Relaxed structures from a DFT study of the reaction O-SiH(NMe2)2* + tBuOH → O-SiH(NMe2)(OtBu)* + HNMe2 (co-reactant's ligand exchange; following O-H* + SiH(NMe2)3 → O-SiH(NMe2)2* + HNMe2; the grafted Si is bonded to one O of the surface) on α-cristobalite SiO2(101) with 4.9 single silanols per nm²

They can include metastable forms, forms that only their symmetry keeps from distorting, and reference structures, such as a clean host or a free molecule. Many lattices were held, and may come from another functional. Learned potentials proposed many of the starting structures, and made any amorphous part.

A slab (8 C, 38 H, 2 N, 65 O and 33 Si atoms), relaxed in r2SCAN+rVV10 with the first 40 atoms held:
146
Lattice="12.8567 0 0 -2.0524 12.6918 0 0 0 27.5" pbc="T T F"
H 7.08 2.814 6
H 3.353 5.987 6
H -0.375 9.16 6
H 8.755 12.333 6
H 1.73 0.184 6.474
H 10.859 3.357 6.474
H 7.132 6.53 6.474
H 3.405 9.703 6.474
O 5.86 1.102 7.332
O 2.133 4.275 7.332
O 11.262 7.448 7.332
O 7.535 10.621 7.332
Si 6.589 2.542 7.355
Si 2.862 5.715 7.355
Si -0.866 8.888 7.355
Si 8.264 12.061 7.355
Si 2.254 0.295 7.843
O 9.267 0.518 7.773
Si 11.383 3.467 7.843
O 5.539 3.691 7.773
Si 7.656 6.64 7.843
O 1.812 6.864 7.773
Si 3.929 9.813 7.843
O 10.941 10.037 7.773
O 0 2.816 7.898
O 9.129 5.989 7.898
O 5.402 9.162 7.898
O 1.675 12.335 7.898
Si 5.232 0.017 8.345
O 2.383 1.84 8.29
Si 1.505 3.19 8.345
O 11.512 5.013 8.29
Si 10.634 6.363 8.345
O 7.785 8.186 8.29
Si 6.907 9.536 8.345
O 4.058 11.358 8.29
O 7.806 2.577 8.414
O 4.078 5.75 8.414
O 0.351 8.923 8.414
O 9.481 12.096 8.414
Si 9.106 1.722 8.848
Si 10.777 11.238 8.843
O 10.41 2.675 8.866
Si 5.38 4.891 8.851
O 6.68 5.849 8.865
Si 1.65 8.067 8.86
O 2.956 9.019 8.865
O -0.774 12.191 8.87
O 5.22 0.625 9.846
O 1.541 3.83 9.823
O 10.675 7.014 9.819
O 6.947 10.154 9.832
O 8.905 1.158 10.346
O 5.207 4.291 10.342
O 10.535 10.643 10.323
O 1.454 7.535 10.377
O 0.104 2.158 11.243
O 9.235 5.32 11.203
Si 4.604 0.396 11.324
Si 0.891 3.573 11.271
Si 10.004 6.744 11.254
O 5.457 8.541 11.285
Si 6.276 9.936 11.278
O 1.773 11.668 11.355
O -0.14 4.774 11.601
O 8.963 7.928 11.598
O 5.302 11.186 11.569
O 3.593 1.605 11.688
Si 11.056 10.828 11.838
Si 9.436 1.363 11.861
Si 5.699 4.526 11.868
Si 1.931 7.708 11.919
O 10.897 0.712 12.047
O -0.337 10.182 12.01
O 7.175 3.917 12.123
O 3.402 7.078 12.125
O 5.807 6.1 12.2
O -1.658 12.385 12.241
Si 12.44 1.091 12.348
O 9.574 2.925 12.254
O 5.799 0.416 12.418
O 2.054 3.603 12.39
Si 8.723 4.293 12.354
O 11.157 6.76 12.391
Si 4.947 7.456 12.383
O 2.032 9.256 12.385
O 7.437 9.927 12.407
Si 1.161 10.621 12.436
Si -0.38 5.893 12.746
Si 8.751 9.051 12.747
Si 5.097 12.276 12.745
O 8.394 0.615 12.841
Si 3.385 2.773 12.801
O 4.664 3.761 12.84
O 10.025 10.048 12.817
O 0.887 6.891 12.854
O -0.153 1.749 13.807
O 8.951 4.998 13.812
O 5.12 8.04 13.887
O 1.097 11.295 13.91
H 9.866 4.973 14.132
O 4.956 11.484 14.135
O -0.744 5.16 14.159
H 8.696 7.397 14.25
H 6.015 8.257 14.178
O 8.465 8.333 14.181
O 3.224 2.181 14.299
H -0.34 4.298 14.319
H 0.209 1.097 14.462
H 2.416 1.705 14.523
H 1.897 11.399 14.514
H 9.413 11.709 14.597
H 6.738 2.341 14.802
H -0.441 12.057 14.83
H -1.562 10.009 14.984
H 5.249 1.423 15.082
H 3.469 9.377 15.104
O -1.034 12.622 15.362
C 6.152 1.802 15.562
C 9.498 12 15.646
H 11.251 0.356 15.745
Si 4.636 11.8 15.71
H 1.832 9.505 15.765
C 2.873 9.808 15.913
N 2.974 11.28 15.898
C -1.523 10.333 16.026
H 8.779 1.726 16.086
N 6.918 0.722 16.164
H 8.796 11.389 16.221
C 10.918 11.79 16.16
H 5.841 2.53 16.324
H -0.51 10.178 16.408
H 5.55 10.968 16.524
H 10.653 9.697 16.597
C 8.142 1.177 16.796
H 3.223 9.388 16.866
H 1.146 11.604 16.873
H 4.336 0.26 16.985
C 2.201 11.865 16.997
H 8.715 0.331 17.183
H 7.919 1.849 17.635
C -1.817 12.275 17.597
H -0.001 0.648 17.659
H 2.53 11.498 17.98
H -0.804 12.125 17.975
H 10.344 11.73 18.242

A slab (8 C, 38 H, 2 N, 65 O and 33 Si atoms), relaxed in r2SCAN+rVV10 with the first 40 atoms held:
146
Lattice="12.8567 0 0 -2.0524 12.6918 0 0 0 27.5" pbc="T T F"
H 7.08 2.814 6
H 3.353 5.987 6
H -0.375 9.16 6
H 8.755 12.333 6
H 1.73 0.184 6.474
H 10.859 3.357 6.474
H 7.132 6.53 6.474
H 3.405 9.703 6.474
O 5.86 1.102 7.332
O 2.133 4.275 7.332
O 11.262 7.448 7.332
O 7.535 10.621 7.332
Si 6.589 2.542 7.355
Si 2.862 5.715 7.355
Si -0.866 8.888 7.355
Si 8.264 12.061 7.355
Si 2.254 0.294 7.843
O 9.266 0.518 7.774
Si 11.383 3.467 7.843
O 5.539 3.691 7.774
Si 7.656 6.64 7.843
O 1.812 6.864 7.774
Si 3.929 9.813 7.843
O 10.942 10.037 7.774
O 0 2.816 7.898
O 9.129 5.989 7.898
O 5.402 9.162 7.898
O 1.675 12.335 7.898
Si 5.232 0.017 8.345
O 2.383 1.84 8.29
Si 1.505 3.19 8.345
O 11.512 5.013 8.29
Si 10.634 6.363 8.345
O 7.785 8.186 8.29
Si 6.907 9.536 8.345
O 4.058 11.358 8.29
O 7.806 2.577 8.414
O 4.078 5.75 8.414
O 0.351 8.923 8.414
O 9.48 12.096 8.414
Si 9.103 1.721 8.847
Si 5.381 4.892 8.847
Si 10.778 11.239 8.849
O 10.41 2.67 8.867
O 6.679 5.852 8.864
Si 1.651 8.065 8.858
O 2.954 9.022 8.866
O -0.772 12.19 8.87
O 5.199 0.63 9.846
O 1.561 3.826 9.826
O 10.671 7.01 9.822
O 6.951 10.166 9.826
O 8.864 1.159 10.34
O 5.221 4.275 10.328
O 10.56 10.662 10.343
O 1.462 7.511 10.368
O 0.115 2.14 11.208
O 9.239 5.324 11.225
Si 4.607 0.422 11.335
Si 0.903 3.557 11.27
Si 10.014 6.745 11.266
O 5.444 8.561 11.263
Si 6.271 9.95 11.268
O 1.783 11.686 11.396
O -0.137 4.756 11.588
O 8.987 7.941 11.615
O 5.293 11.198 11.554
O 3.598 1.618 11.732
Si 9.42 1.351 11.846
Si 5.716 4.539 11.847
Si 1.95 7.674 11.907
Si 11.055 10.851 11.87
O 10.885 0.692 11.965
O 7.18 3.91 12.126
O 5.853 6.119 12.133
O 3.426 7.062 12.119
O -0.333 10.212 12.07
O 9.574 2.909 12.248
Si 12.404 1.101 12.317
O 2.046 9.232 12.347
O -1.659 12.409 12.279
O 5.82 0.456 12.402
O 2.038 3.578 12.418
Si 8.728 4.282 12.363
O 11.178 6.752 12.391
Si 4.973 7.454 12.357
O 7.432 9.935 12.397
Si 1.189 10.595 12.433
Si -0.365 5.869 12.741
Si 5.089 12.28 12.738
Si 3.404 2.802 12.84
O 4.652 3.828 12.819
O 0.907 6.864 12.846
Si 8.748 9.069 12.754
O 10.018 10.071 12.839
O 8.41 0.591 12.852
O 12.546 1.79 13.78
O 8.959 4.962 13.831
O 5.174 8.015 13.863
O 1.187 11.201 13.957
H 9.876 4.939 14.146
O -0.722 5.123 14.149
H 6.078 8.204 14.15
O 4.872 11.478 14.113
O 8.429 8.353 14.182
H 0.338 1.302 14.344
H -0.372 4.228 14.257
H 8.715 7.437 14.284
O 3.328 2.277 14.355
H 2.013 11.279 14.462
H 2.638 1.673 14.683
H -0.083 12.352 14.673
H 6.172 2.222 15
H 3.525 9.48 14.954
O 1.512 0.388 15.144
H 8.647 2.035 15.444
H 11.084 10.708 15.413
H 9.884 12.01 15.358
H 5.102 1.029 15.743
Si 5.016 11.764 15.726
C 6.019 1.602 15.895
C 3.315 9.649 16.011
C 10.652 11.539 15.979
N 7.144 0.714 16.141
H 2.261 9.411 16.202
H 6.283 11.141 16.183
C 8.4 1.417 16.32
N 3.592 11.038 16.384
C -1.134 12.546 16.369
H 9.217 0.708 16.477
H 12.401 1.522 16.484
H 3.924 8.933 16.584
H 0.424 11.072 16.627
H 5.862 2.277 16.747
H 10.168 11.127 16.869
C 0.327 1.054 17.087
H 8.35 2.08 17.194
C -0.024 11.902 17.182
H 1.102 1.797 17.295
H 0.758 12.633 17.402
C 3.374 11.245 17.814
H -0.115 0.741 18.035
H 2.359 10.938 18.084
H -0.414 11.511 18.125
H 3.498 12.299 18.068
H 4.071 10.654 18.431

A slab (4 C, 28 H, 2 N, 64 O and 33 Si atoms), relaxed in r2SCAN+rVV10 with the first 40 atoms held:
131
Lattice="12.8567 0 0 -2.0524 12.6918 0 0 0 27.5" pbc="T T F"
H 7.08 2.814 6
H 3.353 5.987 6
H -0.375 9.16 6
H 8.755 12.333 6
H 1.73 0.184 6.474
H 10.859 3.357 6.474
H 7.132 6.53 6.474
H 3.405 9.703 6.474
O 5.86 1.102 7.332
O 2.133 4.275 7.332
O 11.262 7.448 7.332
O 7.535 10.621 7.332
Si 6.589 2.542 7.355
Si 2.862 5.715 7.355
Si -0.866 8.888 7.355
Si 8.264 12.061 7.355
Si 2.254 0.294 7.843
O 9.266 0.518 7.774
Si 11.383 3.467 7.843
O 5.539 3.691 7.774
Si 7.656 6.64 7.843
O 1.812 6.864 7.774
Si 3.929 9.813 7.843
O 10.942 10.037 7.774
O 0 2.816 7.898
O 9.129 5.989 7.898
O 5.402 9.162 7.898
O 1.675 12.335 7.898
Si 5.232 0.017 8.345
O 2.383 1.84 8.29
Si 1.505 3.19 8.345
O 11.512 5.013 8.29
Si 10.634 6.363 8.345
O 7.785 8.186 8.29
Si 6.907 9.536 8.345
O 4.058 11.358 8.29
O 7.806 2.577 8.414
O 4.078 5.75 8.414
O 0.351 8.923 8.414
O 9.48 12.096 8.414
Si 9.107 1.72 8.846
Si 10.773 11.238 8.847
O 10.41 2.675 8.866
Si 5.38 4.891 8.851
O 6.68 5.85 8.866
Si 1.65 8.065 8.858
O 2.955 9.02 8.868
O -0.772 12.184 8.871
O 5.292 0.657 9.816
O 10.691 7.024 9.811
O 6.864 10.174 9.84
O 1.565 3.781 9.854
O 8.929 1.134 10.339
O 5.203 4.293 10.342
O 10.483 10.668 10.328
O 1.458 7.497 10.36
O 9.274 5.281 11.146
Si 10.036 6.709 11.243
O 1.85 11.618 11.219
Si 4.648 0.363 11.258
O 0.177 2.054 11.262
Si 0.95 3.478 11.314
O 5.546 8.48 11.334
Si 6.301 9.912 11.336
O 3.593 1.538 11.592
O 8.991 7.874 11.621
O -0.08 4.668 11.68
O -0.289 10.137 11.804
Si 11.089 10.773 11.822
O 5.283 11.072 11.827
Si 9.46 1.335 11.853
Si 5.721 4.48 11.865
Si 1.959 7.662 11.896
O 10.919 0.679 12.066
O 7.209 3.882 12.075
O 3.435 7.044 12.081
O 9.61 2.902 12.233
Si 8.754 4.271 12.306
O 5.811 6.035 12.268
O 2.049 9.214 12.339
Si 1.193 10.578 12.282
O -1.615 12.318 12.296
O 5.812 0.437 12.37
Si 12.464 1.012 12.37
O 11.204 6.694 12.359
Si 4.971 7.411 12.415
O 7.54 9.936 12.377
O 2.09 3.449 12.474
O 8.415 0.596 12.828
Si 3.458 2.63 12.787
O 4.715 3.647 12.823
Si -0.339 5.844 12.762
O 0.931 6.837 12.84
Si 8.807 9.015 12.759
O 10.125 9.956 12.831
Si 5.072 12.31 12.851
O 8.97 5.007 13.75
O 1.177 11.247 13.757
H 0.957 12.184 13.834
O -0.238 1.672 13.857
O 5.084 7.994 13.92
H 9.879 4.983 14.09
O 3.287 1.853 14.205
O -0.737 5.182 14.202
O 8.462 8.313 14.185
H 0.636 1.602 14.258
H 8.707 7.383 14.275
H 5.964 8.2 14.257
H -0.319 4.344 14.425
O 4.804 11.863 14.376
H 4.086 1.495 14.678
H 8.817 2.515 14.693
H 7.053 2.566 14.76
C 7.956 2.435 15.366
H 2.288 11.419 15.793
Si 4.734 12.649 15.823
H 10.048 0.816 15.876
N 5.183 0.665 16.008
N 7.963 1.156 16.048
H 8.014 3.272 16.078
H 1.141 12.677 16.266
C 2.165 12.313 16.405
C 9.253 0.848 16.637
H 5.722 2.615 16.647
H 4.953 11.607 16.847
C 5.083 1.789 16.954
H 4.048 2.146 16.972
H 7.171 12.571 17.142
H 9.53 1.608 17.381
H 2.283 12.041 17.464
H 5.357 1.498 17.979

A slab (6 C, 31 H, 1 N, 65 O and 33 Si atoms), relaxed in r2SCAN+rVV10 with the first 40 atoms held:
136
Lattice="12.8567 0 0 -2.0524 12.6918 0 0 0 27.5" pbc="T T F"
H 7.08 2.814 6
H 3.353 5.987 6
H -0.375 9.16 6
H 8.755 12.333 6
H 1.73 0.184 6.474
H 10.859 3.357 6.474
H 7.132 6.53 6.474
H 3.405 9.703 6.474
O 5.86 1.102 7.332
O 2.133 4.275 7.332
O 11.262 7.448 7.332
O 7.535 10.621 7.332
Si 6.589 2.542 7.355
Si 2.862 5.715 7.355
Si -0.866 8.888 7.355
Si 8.264 12.061 7.355
Si 2.254 0.295 7.843
O 9.267 0.518 7.773
Si 11.383 3.467 7.843
O 5.539 3.691 7.773
Si 7.656 6.64 7.843
O 1.812 6.864 7.773
Si 3.929 9.813 7.843
O 10.941 10.037 7.773
O 0 2.816 7.898
O 9.129 5.989 7.898
O 5.402 9.162 7.898
O 1.675 12.335 7.898
Si 5.232 0.017 8.345
O 2.383 1.84 8.29
Si 1.505 3.19 8.345
O 11.512 5.013 8.29
Si 10.634 6.363 8.345
O 7.785 8.186 8.29
Si 6.907 9.536 8.345
O 4.058 11.358 8.29
O 7.806 2.577 8.414
O 4.078 5.75 8.414
O 0.351 8.923 8.414
O 9.481 12.096 8.414
Si 9.107 1.721 8.849
O 10.408 2.677 8.864
Si 5.378 4.889 8.853
O 6.679 5.847 8.866
Si 1.652 8.069 8.861
O 2.958 9.018 8.865
Si 10.776 11.238 8.851
O -0.774 12.189 8.867
O 5.278 0.653 9.824
O 1.533 3.827 9.827
O 10.66 7.003 9.825
O 6.902 10.169 9.83
O 8.928 1.145 10.347
O 5.184 4.282 10.339
O 10.529 10.667 10.341
O 1.467 7.539 10.381
O 0.068 2.159 11.233
O 9.173 5.351 11.225
O 1.758 11.651 11.189
Si 4.587 0.379 11.251
Si 0.864 3.572 11.267
Si 9.977 6.759 11.259
O 5.479 8.514 11.293
Si 6.256 9.936 11.288
O 3.555 1.585 11.558
O -0.144 4.788 11.602
O 8.968 7.971 11.597
O 5.241 11.143 11.638
Si 9.399 1.374 11.877
Si 5.643 4.492 11.878
Si 1.918 7.74 11.929
Si 11.049 10.859 11.862
O -0.337 10.228 12.009
O 7.126 3.905 12.14
O 10.862 0.754 12.152
O 9.522 2.942 12.248
O 5.743 6.06 12.23
O 3.387 7.125 12.183
O -1.676 12.423 12.253
O 5.729 0.407 12.4
Si 12.415 1.116 12.374
O 2.02 3.568 12.401
Si 8.669 4.307 12.365
O 11.131 6.756 12.394
Si 4.949 7.453 12.406
O 2.014 9.294 12.372
O 7.439 9.971 12.39
Si 1.175 10.682 12.365
Si 3.337 2.68 12.732
Si -0.393 5.907 12.747
Si 8.744 9.091 12.749
O 8.328 0.615 12.819
O 4.601 3.69 12.824
O 10.025 10.075 12.845
Si 5.024 12.281 12.768
O 0.86 6.923 12.851
O 1.261 11.508 13.748
O -0.198 1.802 13.837
O 8.903 4.995 13.83
O 5.196 8.045 13.896
H 3.233 0.953 14.132
O 3.022 1.902 14.129
H 9.822 4.98 14.139
H 0.714 1.759 14.16
O -0.744 5.171 14.162
H 6.113 8.206 14.161
O 8.389 8.361 14.164
O 4.859 11.589 14.211
H -0.39 4.283 14.293
H 8.714 7.461 14.289
H 6.736 2.189 14.36
H 1.913 11.264 14.505
H 3.501 9.102 14.978
H 8.645 0.81 15.339
C 6.546 2.605 15.352
H 5.48 2.829 15.427
H 7.111 3.537 15.437
H 1.784 9.064 15.422
C 2.773 9.426 15.724
Si 4.324 11.65 15.747
N 2.751 10.895 15.822
O 6.112 0.454 16.292
C 8.427 1.245 16.318
C 6.957 1.627 16.439
H 9.051 2.136 16.429
H 5.311 10.891 16.542
H 0.815 10.964 16.626
H 3.03 8.961 16.685
C 1.815 11.341 16.863
H 1.785 12.43 16.895
H 8.712 0.532 17.097
C 6.655 2.187 17.82
H 5.59 2.418 17.908
H 2.095 10.965 17.856
H 7.224 3.104 17.991
H 6.92 1.463 18.595

A slab (6 C, 31 H, 1 N, 65 O and 33 Si atoms), relaxed in r2SCAN+rVV10 with the first 40 atoms held:
136
Lattice="12.8567 0 0 -2.0524 12.6918 0 0 0 27.5" pbc="T T F"
H 7.08 2.814 6
H 3.353 5.987 6
H -0.375 9.16 6
H 8.755 12.333 6
H 1.73 0.184 6.474
H 10.859 3.357 6.474
H 7.132 6.53 6.474
H 3.405 9.703 6.474
O 5.86 1.102 7.332
O 2.133 4.275 7.332
O 11.262 7.448 7.332
O 7.535 10.621 7.332
Si 6.589 2.542 7.355
Si 2.862 5.715 7.355
Si -0.866 8.888 7.355
Si 8.264 12.061 7.355
Si 2.254 0.295 7.843
O 9.267 0.518 7.773
Si 11.383 3.467 7.843
O 5.539 3.691 7.773
Si 7.656 6.64 7.843
O 1.812 6.864 7.773
Si 3.929 9.813 7.843
O 10.941 10.037 7.773
O 0 2.816 7.898
O 9.129 5.989 7.898
O 5.402 9.162 7.898
O 1.675 12.335 7.898
Si 5.232 0.017 8.345
O 2.383 1.84 8.29
Si 1.505 3.19 8.345
O 11.512 5.013 8.29
Si 10.634 6.363 8.345
O 7.785 8.186 8.29
Si 6.907 9.536 8.345
O 4.058 11.358 8.29
O 7.806 2.577 8.414
O 4.078 5.75 8.414
O 0.351 8.923 8.414
O 9.481 12.096 8.414
Si 9.108 1.722 8.846
O 10.408 2.679 8.864
Si 5.378 4.889 8.851
O 6.679 5.848 8.866
Si 1.652 8.068 8.862
O 2.958 9.018 8.865
Si 10.776 11.238 8.851
O -0.774 12.189 8.867
O 5.273 0.647 9.829
O 1.535 3.831 9.824
O 10.661 7.001 9.825
O 6.903 10.167 9.831
O 8.931 1.144 10.343
O 5.188 4.279 10.336
O 10.527 10.669 10.341
O 1.466 7.539 10.382
O 0.077 2.154 11.224
O 9.164 5.357 11.228
O 1.768 11.642 11.205
Si 4.591 0.373 11.263
Si 0.864 3.571 11.262
Si 9.976 6.76 11.26
O 5.476 8.519 11.298
Si 6.258 9.937 11.291
O 3.559 1.578 11.579
O -0.153 4.782 11.594
O 8.972 7.976 11.593
O 5.25 11.148 11.643
Si 9.407 1.379 11.87
Si 5.646 4.494 11.874
Si 1.917 7.732 11.931
Si 11.051 10.858 11.862
O -0.335 10.224 12.002
O 10.868 0.757 12.146
O 7.125 3.901 12.146
O 9.529 2.948 12.239
O 5.749 6.062 12.22
O 3.387 7.116 12.179
O -1.672 12.421 12.256
O 5.734 0.401 12.412
Si 12.422 1.117 12.37
O 2.018 3.573 12.395
Si 8.668 4.307 12.366
O 11.129 6.752 12.396
Si 4.947 7.451 12.405
O 2.011 9.282 12.385
O 7.442 9.97 12.393
Si 1.174 10.672 12.375
Si 3.334 2.69 12.737
Si -0.397 5.897 12.745
Si 8.748 9.091 12.749
O 8.335 0.628 12.814
O 4.598 3.699 12.82
O 0.86 6.908 12.849
O 10.029 10.075 12.846
Si 5.039 12.286 12.772
O -0.193 1.811 13.829
O 8.901 4.984 13.836
O 1.238 11.489 13.763
O 5.191 8.033 13.899
O 3.001 1.94 14.145
H 9.82 4.965 14.145
H 3.274 1.01 14.197
H 0.72 1.768 14.153
O -0.748 5.154 14.155
H 6.109 8.198 14.16
O 8.397 8.355 14.161
O 4.899 11.591 14.221
H -0.401 4.261 14.275
H 8.723 7.455 14.281
H 1.91 11.293 14.51
H 6.394 2.945 14.636
H 3.602 9.245 15.016
H 8.411 1.5 15.06
H 1.91 9.124 15.53
C 6.249 3.064 15.713
Si 4.307 11.861 15.714
C 2.888 9.552 15.781
N 2.785 11.019 15.835
H 5.18 3.184 15.9
O 5.994 0.722 15.967
H 6.774 3.968 16.033
C 8.258 1.633 16.133
C 6.783 1.847 16.447
H 8.839 2.502 16.452
H 8.652 0.757 16.658
H 3.206 9.134 16.746
H 0.864 11.022 16.683
H 5.292 11.314 16.672
C 1.852 11.451 16.883
H 1.769 12.539 16.881
C 6.549 1.95 17.946
H 2.172 11.121 17.881
H 5.482 2.061 18.155
H 7.075 2.817 18.356
H 6.915 1.055 18.455

A slab (6 C, 31 H, 1 N, 65 O and 33 Si atoms), relaxed in r2SCAN+rVV10 with the first 40 atoms held:
136
Lattice="12.8567 0 0 -2.0524 12.6918 0 0 0 27.5" pbc="T T F"
H 7.08 2.814 6
H 3.353 5.987 6
H -0.375 9.16 6
H 8.755 12.333 6
H 1.73 0.184 6.474
H 10.859 3.357 6.474
H 7.132 6.53 6.474
H 3.405 9.703 6.474
O 5.86 1.102 7.332
O 2.133 4.275 7.332
O 11.262 7.448 7.332
O 7.535 10.621 7.332
Si 6.589 2.542 7.355
Si 2.862 5.715 7.355
Si -0.866 8.888 7.355
Si 8.264 12.061 7.355
Si 2.254 0.295 7.843
O 9.267 0.518 7.773
Si 11.383 3.467 7.843
O 5.539 3.691 7.773
Si 7.656 6.64 7.843
O 1.812 6.864 7.773
Si 3.929 9.813 7.843
O 10.941 10.037 7.773
O 0 2.816 7.898
O 9.129 5.989 7.898
O 5.402 9.162 7.898
O 1.675 12.335 7.898
Si 5.232 0.017 8.345
O 2.383 1.84 8.29
Si 1.505 3.19 8.345
O 11.512 5.013 8.29
Si 10.634 6.363 8.345
O 7.785 8.186 8.29
Si 6.907 9.536 8.345
O 4.058 11.358 8.29
O 7.806 2.577 8.414
O 4.078 5.75 8.414
O 0.351 8.923 8.414
O 9.481 12.096 8.414
Si 9.108 1.721 8.848
Si 5.38 4.892 8.846
Si 10.773 11.236 8.849
O 10.409 2.678 8.865
O 6.68 5.851 8.865
Si 1.651 8.066 8.859
O 2.955 9.02 8.865
O -0.774 12.186 8.868
O 5.248 0.643 9.832
O 1.549 3.814 9.833
O 10.68 7.011 9.819
O 6.89 10.179 9.832
O 8.936 1.148 10.348
O 5.21 4.277 10.329
O 10.497 10.652 10.326
O 1.474 7.5 10.364
O 0.137 2.106 11.237
O 9.23 5.318 11.195
Si 4.604 0.38 11.287
Si 0.9 3.534 11.28
Si 10.012 6.736 11.254
O 5.494 8.52 11.3
Si 6.279 9.935 11.306
O 1.809 11.638 11.276
O 3.578 1.58 11.636
O -0.136 4.728 11.619
O 8.98 7.923 11.603
O 5.273 11.129 11.724
Si 11.074 10.8 11.831
Si 9.453 1.361 11.867
Si 5.706 4.501 11.852
Si 1.951 7.685 11.906
O -0.313 10.15 11.878
O 10.913 0.723 12.101
O 7.18 3.891 12.117
O 3.425 7.067 12.139
O 5.819 6.068 12.198
O -1.635 12.355 12.246
O 9.583 2.926 12.252
Si 8.725 4.289 12.345
O 2.048 9.236 12.341
O 5.786 0.45 12.395
Si 12.469 1.054 12.362
O 2.046 3.549 12.424
O 11.17 6.731 12.384
Si 4.975 7.433 12.389
O 7.484 9.948 12.385
Si 1.167 10.6 12.36
Si -0.365 5.869 12.746
Si 8.776 9.052 12.749
O 8.397 0.613 12.831
Si 3.391 2.718 12.777
O 4.663 3.722 12.809
O 0.906 6.862 12.837
O 10.075 10.012 12.836
Si 5.066 12.319 12.799
O -0.162 1.719 13.836
O 8.946 4.995 13.804
O 1.074 11.291 13.8
O 5.189 8.001 13.895
H 9.862 4.977 14.123
H 0.722 1.596 14.21
O 3.129 2.075 14.242
O -0.725 5.159 14.171
H 6.103 8.16 14.17
O 8.42 8.324 14.165
H -0.347 4.286 14.329
H 8.718 7.411 14.266
O 4.849 11.733 14.289
H 1.792 11.263 14.5
H 7.496 2.416 14.614
H 3.864 1.616 14.68
H 3.704 9.418 15.002
H 5.307 3.508 15.106
H 2.039 9.142 15.533
C 7.655 2.269 15.685
Si 4.138 12.108 15.703
O 5.617 0.95 15.78
H 8.303 1.398 15.825
C 2.978 9.648 15.783
N 2.744 11.097 15.866
H 8.175 3.147 16.075
C 5.437 3.305 16.169
C 6.32 2.091 16.389
H 4.453 3.158 16.622
H 5.9 4.183 16.627
H 3.344 9.241 16.735
H 0.816 10.933 16.676
H 5.146 11.854 16.752
C 1.765 11.427 16.906
H 1.595 12.504 16.932
C 6.494 1.833 17.881
H 2.095 11.093 17.9
H 7.161 0.991 18.072
H 5.525 1.628 18.345
H 6.922 2.718 18.358

A slab (6 C, 31 H, 1 N, 65 O and 33 Si atoms), relaxed in r2SCAN+rVV10 with the first 40 atoms held:
136
Lattice="12.8567 0 0 -2.0524 12.6918 0 0 0 27.5" pbc="T T F"
H 7.08 2.814 6
H 3.353 5.987 6
H -0.375 9.16 6
H 8.755 12.333 6
H 1.73 0.184 6.474
H 10.859 3.357 6.474
H 7.132 6.53 6.474
H 3.405 9.703 6.474
O 5.86 1.102 7.332
O 2.133 4.275 7.332
O 11.262 7.448 7.332
O 7.535 10.621 7.332
Si 6.589 2.542 7.355
Si 2.862 5.715 7.355
Si -0.866 8.888 7.355
Si 8.264 12.061 7.355
Si 2.254 0.294 7.843
O 9.266 0.518 7.774
Si 11.383 3.467 7.843
O 5.539 3.691 7.774
Si 7.656 6.64 7.843
O 1.812 6.864 7.774
Si 3.929 9.813 7.843
O 10.942 10.037 7.774
O 0 2.816 7.898
O 9.129 5.989 7.898
O 5.402 9.162 7.898
O 1.675 12.335 7.898
Si 5.232 0.017 8.345
O 2.383 1.84 8.29
Si 1.505 3.19 8.345
O 11.512 5.013 8.29
Si 10.634 6.363 8.345
O 7.785 8.186 8.29
Si 6.907 9.536 8.345
O 4.058 11.358 8.29
O 7.806 2.577 8.414
O 4.078 5.75 8.414
O 0.351 8.923 8.414
O 9.48 12.096 8.414
Si 9.108 1.721 8.848
Si 5.381 4.893 8.845
Si 10.773 11.236 8.849
O 10.409 2.678 8.866
O 6.679 5.853 8.866
Si 1.652 8.067 8.859
O 2.956 9.02 8.866
O -0.774 12.186 8.87
O 5.25 0.642 9.833
O 1.55 3.811 9.836
O 10.679 7.011 9.819
O 6.894 10.179 9.831
O 8.932 1.146 10.346
O 5.216 4.276 10.327
O 10.497 10.652 10.327
O 1.475 7.502 10.366
O 0.125 2.113 11.243
O 9.226 5.325 11.203
Si 4.606 0.386 11.29
Si 0.899 3.535 11.284
Si 10.012 6.741 11.255
O 5.491 8.53 11.304
Si 6.282 9.942 11.305
O 1.807 11.645 11.283
O 3.585 1.59 11.636
O -0.129 4.737 11.623
O 8.983 7.931 11.605
O 5.279 11.14 11.716
Si 5.709 4.508 11.849
Si 11.075 10.804 11.83
Si 9.451 1.364 11.863
Si 1.953 7.691 11.906
O -0.313 10.153 11.878
O 10.907 0.717 12.1
O 7.18 3.894 12.127
O 3.427 7.07 12.138
O 9.586 2.929 12.244
O 5.825 6.077 12.187
O -1.634 12.361 12.241
O 2.051 9.243 12.339
O 5.786 0.45 12.399
Si 12.461 1.054 12.362
O 2.041 3.541 12.433
Si 8.726 4.291 12.35
O 11.171 6.738 12.384
Si 4.977 7.437 12.389
O 7.485 9.955 12.386
Si 1.165 10.604 12.362
Si -0.363 5.878 12.748
O 8.393 0.626 12.832
Si 3.396 2.724 12.781
O 4.657 3.741 12.804
O 0.908 6.871 12.841
Si 8.778 9.06 12.751
O 10.076 10.02 12.839
Si 5.07 12.323 12.797
O -0.18 1.71 13.842
O 8.952 4.985 13.813
O 1.064 11.285 13.806
O 5.189 7.997 13.898
H 9.87 4.967 14.128
H 0.696 1.574 14.227
O -0.731 5.172 14.175
H 6.103 8.165 14.171
O 8.419 8.336 14.168
O 3.161 2.08 14.25
H -0.327 4.313 14.349
H 8.731 7.429 14.28
O 4.864 11.723 14.284
H 1.792 11.276 14.497
H 3.913 1.643 14.681
H 7.763 2.284 14.744
H 5.592 3.491 14.972
H 3.697 9.427 15.018
H 2.029 9.17 15.549
Si 4.162 12.11 15.699
O 5.679 0.966 15.763
C 7.803 2.159 15.827
C 2.972 9.67 15.795
N 2.751 11.123 15.865
H 8.383 1.258 16.053
C 5.618 3.338 16.052
H 8.334 3.017 16.247
C 6.396 2.084 16.399
H 4.591 3.275 16.421
H 6.096 4.209 16.508
H 0.825 10.984 16.683
H 3.333 9.269 16.753
H 5.161 11.839 16.753
C 1.779 11.473 16.905
H 1.617 12.551 16.92
C 6.404 1.861 17.905
H 2.108 11.147 17.902
H 6.973 0.969 18.178
H 5.382 1.756 18.278
H 6.863 2.72 18.403
